First-principles data

ordered Hf₀.₅Zr₀.₅SSe [C2/m, monoclinic], isolated sheet, 1 layer
functional: HSE06@PBE
calculated min. direct gap: 1.444 eV